Task: estimate the rev-vdW-DF2 result for the band of the antisymmetric Mo-Cl stretch of Cl bonded to Mo (the higher in wavenumber of 2 such; one mode per cell) at the reacting site before the step O-MoCl4* + H2O + H2O → O-MoCl3(OH)* + HCl + H2O (earlier: MoCl5 binds at O-H and loses Cl as HCl) on OH-terminated α-cristobalite SiO$_{2}$(101) with 4.9 single Si-OH groups per nm² (1.6 nm² surface cell).
Answer: average length of the stretching bonds 2.254 Å

Task: estimate the rev-vdW-DF2 result for the band of the symmetric Si-C stretch of CH3 bonded to Si (mixed with the bend of NH bonded to two Si; one mode per cell) at the reacting site after the step N-H* + SiMe3(NMe2) → N-SiMe3* + HNMe2 on Si(100)-(2×1):H,NH$_{2}$ (one of each per dimer, NH$_{2}$ at the same end of every dimer in a row) (1.2 nm² surface cell) (remark: the product may have lower forms).
Answer: average length of the stretching bonds 1.883 Å